Simulation summary

crystal, symmetry, system, theory, remark, result
FeCoAl₂, P4/mmm, -, DFT (r2SCAN), doubtful: it relaxed to a cell whose proportions differ from the given one's by over 8%, mean atomic volume 12 A^3/atom
C₃FBrTe₃, P2₁/c, at p = 4 GPa, HSE06+D3, -, calculated minimum direct band gap 1.422 eV
TiPtSe2Te2, P3m1, -1.5% uniaxial strain along [1-100], rev-vdW-DF2, -, electronic DOS in a window of about ±0.2 eV centered on the Fermi energy 0.415 states/eV per atom; E(ε) − E(0) 1.345 meV/atom; applied uniaxial stress (σ > 0 for tension) -1.233 GPa
CoAl₆Ge₂, P6̄, -1.5% strain applied along the [112̄0] axis, DFT (r2SCAN), -, mean atomic volume 16 A^3/atom
W₂MoSe₆, P6̄m2, biaxially strained by +1.5% in the (0001) plane, HSE06+D3, -, mean atomic volume 21 A^3/atom
FeCuSi, Cmcm, at p = 8 GPa, DFT-PBEsol, -, magnetic moment per atom 0.0 μ_B/atom
HfZrTaO₆, I4mm, -, DFT (r2SCAN), -, mean atomic volume 11 A^3/atom
Pd3Co4Ni, Pm, -, DFT-PBEsol, -, avg. NN distance at the Pd site (12 neighbors) 2.625 Å